r2SCAN+U+rVV10 shifted to the HSE06 gap gives Ba2CrCl6 in P21/c a direct absorption onset at α = 1 μm⁻¹ of 3.50 eV, a calculated absorption onset energy minus bandgap of 0.07 eV, a direct absorption onset at α = 10 μm⁻¹ of 5.98 eV, a linear absorption coefficient (direct transitions, 589 nm) of 0.00 per μm and an ideal solar cell efficiency for a 0.5 μm thick absorber with direct absorption only of 0.5 %.

r2SCAN predicts that Co$_2$NiPd$_6$ in Fmmm has a V/N of 13.8 Å3/atom.

r2SCAN predicts that Sr$_2$PtGe in P2$_1$/m has a bulk elastic modulus of 46 GPa.

r2SCAN gives CaRuPF in P4/nmm a mean atoms-in-molecules (AIM) charge on Ca of 1.60 e, a mean atoms-in-molecules (AIM) charge on Ru of -0.17 e, a mean atoms-in-molecules (AIM) charge on P of -0.57 e and a mean atoms-in-molecules (AIM) charge on F of -0.87 e.

r2SCAN predicts that AuHf$_4$N$_2$S in P-6m2 has a mean atoms-in-molecules (AIM) charge on Au of -1.58 e, a mean atoms-in-molecules (AIM) charge on Hf of 1.79 e, a mean atoms-in-molecules (AIM) charge on N of -2.03 e and a mean atoms-in-molecules (AIM) charge on S of -1.51 e.

Experimentally, Al3BC3 (phase not stated) has a bulk modulus of 123 GPa (ceramic). r2SCAN gives Al$_3$BC$_3$ in P6$_3$/mmc a bulk elastic modulus of 159 GPa.

r2SCAN shifted to the HSE06 gap gives K3Na(SO3)2 in P-3m1 a n$_{⊥c}$ (λ = 589 nm) of 1.63 and a refractive index n in the crystallographic c direction at λ = 589 nm of 1.56.

r2SCAN gives CsDy$_2$Cu$_3$S$_5$ in Cmcm (remark: 4f levels left out) a distance to the convex hull of 0.0 meV per atom and a crystallographic density D$_x$ of 5.77 g/cm3.

HSE06 gives CsBr2 in I4/mmm a calculated minimum direct energy gap of 2.61 eV and a calculated electronic band gap E$_g$ with SOC included of 2.55 eV.

r2SCAN predicts that Nb$_3$Ge in P4$_2$/n has a Nb–Ge nearest-neighbor distance of 2.61 Å and a closest Nb–Nb contact distance of 2.63 Å.

r2SCAN predicts that BaAgScSe$_2$S in Cmcm has a Pugh ratio (K/G) of 1.78, a longitudinal speed of sound of 4.20 km s⁻¹, a v$_t$ of 2.38 km s⁻¹, an average speed of sound of 2.64 km s⁻¹, a Debye characteristic temperature of 271 K and a κ$_L$,min of 0.59 W/(m·K).

r2SCAN shifted to the HSE06 gap predicts that PbCdS2 in R-3m has a n$_{⊥c}$ (λ = 589 nm) of 3.64 and a refractive index n in the crystallographic c direction at λ = 589 nm of 3.85.